Computed values

Compound  System  Functional  Remark  net Bader charge of the reacting Si at the TS [e]  net Bader charge of the reacting O at the TS [e]  net Bader charge of the reacting W at the TS [e]  net Bader charge of the reacting F at the TS [e]
bare siloxane-terminated α-quartz SiO₂(0001)  reaction WF6 → WF5* + F* (dissociative adsorption), calculated in a cell of 1.44 square nanometers  r²SCAN+rVV10  charges from the smooth valence density  3.24  -1.38  3.40  -0.84